Computed values

[r2SCAN] Rb₂NaLiCa₄I₁₂ (space group C2/m): net magnetic moment μ = 0.00 μ_B/atom